Simulation summary

When a (10-10)-oriented surface of N16WZr15 (#164) is calculated with the study of adsorption in HSE06 (starting from r2SCAN's structures) (remark: on one of two sides that nearly tie), the adsorption energy of H by HSE06 is -1.05 eV and the adsorption energy of H less that of N by HSE06 is 0.36 eV.
When Br2O2Sn3 (#11) is calculated with HSE06, the theoretical least direct gap is 0.92 eV and the theoretical band gap with spin-orbit coupling is 0.85 eV.
When Cd4In4IrLi3Pd4 (#215) is calculated with HSE06, the theoretical band gap is 0.00 eV.
We ran r²SCAN on a (110)-oriented surface of Fe3Pd (#225) and found that its work function is 4.65 eV.
When Sc4Zr3MoN8 (R-3m) is calculated with r²SCAN, the density is 6.00 g/cm³, the cohesive energy is 6.72 eV/atom and the states at Fermi level is 0.23 per eV per atom.
We ran r²SCAN on Al2Ir4Sb3Ta3 (#215) and found that its electronic permittivity by r2SCAN is 16.47.
When BaO5Sr4 (#166) is calculated with r2SCAN+rVV10, the bulk modulus is 93 GPa.
We ran r²SCAN on Ti2ReRu5Al4 (P-3m1) and found that its density is 8.99 g/cm³, its cohesive energy is 5.92 eV/atom and its states at Fermi level is 0.759 per eV per atom.
When Nb2GeC MAX phase (P63/mmc) is calculated with r2SCAN+rVV10, the volume is 14.3 Å³/atom.
When AgInSiS4 (I-4) is calculated with r²SCAN, the energy of formation is -0.66 eV/atom.
We ran r2SCAN+rVV10 on GdO4Rb2Sc (#10) and found that its theoretical band gap is 3.47 eV.
When MgCd3O4 (Pmn21) is calculated with r²SCAN, the density is 5.88 g/cm³, the energy above competing phases is 88 meV/atom and the cohesive energy is 3.63 eV/atom.
We ran HSE06 on AgAu2NaO6Ti2 (#63) and found that its theoretical band gap is 1.89 eV.
We ran RPBE on BaIn2PdPt (#129) (remark: −0.57 eV on another face) and found that its adsorption energy of O by RPBE is -0.02 eV.
We ran r²SCAN on Nb2O5 (#84) and found that its bulk modulus is 47 GPa.
When NaNb16O32Sr6 (#25) is calculated with r²SCAN, the net moment is 0.00 μB/atom.
We ran r2SCAN+U on Al2Cu2O5 (#33) and found that its net moment is 0.00 μB/atom.
We ran r2SCAN+rVV10 on AlSbTeZn (#31) and found that its bulk modulus is 54 GPa.
We ran vdW-DF2 on AlBr3La2Y (#123) and found that its density is 4.37 g/cm³ and its states at Fermi level is 0.31 per eV per atom.
When N2TeZr2 (#194) is calculated with r2SCAN+rVV10, the energy of formation is -1.71 eV/atom.
When LaNiSb (P63/mmc) (compare: mixture) is calculated with BEEF-vdW, the formation energy in BEEF-vdW is -0.869 eV per atom, the spread of the formation energy over BEEF-vdW's ensemble is 0.142 eV per atom, the spread of the energy above the mixture of its competing phases is 82 meV per atom and the share of the ensemble in which it lies below the mixture of its competing phases is 64 %.
When Ni3SbSn2 (#191) is calculated with r²SCAN, the energy of formation is -0.13 eV/atom.
When the (10-12) surface of Pd2Bi (P63/mmc) is calculated with r2SCAN+rVV10, the surface energy is 0.83 J/m2.
When HRu8 (#2) is calculated with r²SCAN, the energy of formation is 0.07 eV/atom.